formula	case	theory	remark	result
free pair of neutral osmium and mercury atoms	lowest-energy state found, zero impact parameter, as a function of c.m. collision energy	scalar-relativistic CCSD(T)	not checked against measurements; lacks spin-orbit coupling, which matters here; less sure, as one determinant describes the pair poorly	distance of closest approach (at 1 eV) 2.318 Å; distance of closest approach (at 3 eV) 2.111 Å; distance of closest approach (at 10 eV) 1.846 Å
free pair of neutral lutetium and rhenium atoms	lowest-energy state found, zero impact parameter, as a function of c.m. collision energy	scalar-relativistic Hartree-Fock	not checked against measurements; lacks spin-orbit coupling, which matters here	distance of closest approach (at 3 eV) 2.038 Å; distance of closest approach (at 10 eV) 1.729 Å; distance of closest approach (at 30 eV) 1.466 Å; distance of closest approach (at 100 eV) 1.199 Å
free pair of neutral technetium and rhenium atoms	lowest-energy state found, zero impact parameter, as a function of c.m. collision energy	scalar-relativistic Hartree-Fock	not checked against measurements	distance of closest approach (at 300 eV) 0.947 Å; distance of closest approach (at 1000 eV) 0.718 Å; distance of closest approach (at 3000 eV) 0.528 Å